Simulation summary

Ti2CN (R-3m) by PBEsol => cell parameter a 3.003 angstrom, lattice constant c 14.75 angstrom
β1-trinickel silicide by PBEsol => cell parameter a 3.461 angstrom; vs experiment: a = 3.505 Å (β1, L1_2, phase stable below 1040 C)
MoVSe₄ (P-6m2), substitutional chromium on the molybdenum site, substituted fraction x = 1/4 by PBE+D3(BJ) => cell parameter a 3.273 angstrom, lattice constant c 12.48 angstrom, mean distance between the dopant and its 6 nearest neighbours 2.452 angstrom, relative change in volume per atom -0.953 %
MoReS₄ (Pm) by PBE+D3(BJ) => cell parameter a 5.461 angstrom, cell length b 3.115 angstrom, lattice constant c 6.273 angstrom, density 6.672 g/cc, avg. NN distance rNN 2.386 angstrom, conventional-cell β 106.8 degrees
GeSi3 (P3m1), Ga substituting for Si (site 9 of 9), 2.78% Ga by PBEsol => cell parameter a 3.875 angstrom, lattice constant c 19.21 angstrom, mean distance between the dopant and its 4 nearest neighbours 2.397 angstrom, relative change in volume per atom 0.360 %
GaSc₂N₃ (P-3m1) by PBE => cell parameter a 3.161 angstrom, lattice constant c 7.588 angstrom
HgZn₃S₄ (Cm) by PBEsol => cell parameter a 14.39 angstrom, cell length b 3.857 angstrom, lattice constant c 6.718 angstrom, density 5.274 g/cc, avg. NN distance rNN 2.346 angstrom, conventional-cell β 117.5 degrees
Hf₆CN₅ (P-3m1) by PBE => cell parameter a 3.226 angstrom, lattice constant c 15.73 angstrom
Ti₃Zn₃N (Fd-3m), substitutional oxygen on the nitrogen site, substituted fraction x = 1/4 by PBEsol => cell parameter a 11.34 angstrom, mean distance between the dopant and its 6 nearest neighbours 2.127 angstrom, relative change in volume per atom 0.081 %
WMoS₄ (P-3m1), substitutional iron on the molybdenum site, substituted fraction x = 1/8 by PBE+D3(BJ) => cell parameter a 3.150 angstrom, lattice constant c 24.14 angstrom, mean distance between the dopant and its 6 nearest neighbours 2.324 angstrom, relative change in volume per atom -0.272 %
SnGeSi4N8 (Pm), S substituting for N (site 3 of 8), 1 in 16 by PBE => cell parameter a 7.694 angstrom, cell length b 3.075 angstrom, lattice constant c 7.931 angstrom, mean distance between the dopant and its 3 nearest neighbours 2.208 angstrom, relative change in volume per atom 1.830 %
NiCuAl₃ (P3m1), substitutional silver on the nickel site, substituted fraction x = 1/6 by PBE => cell parameter a 4.143 angstrom, lattice constant c 4.957 angstrom, mean distance between the dopant and its 11 nearest neighbours 2.679 angstrom, relative change in volume per atom 2.386 %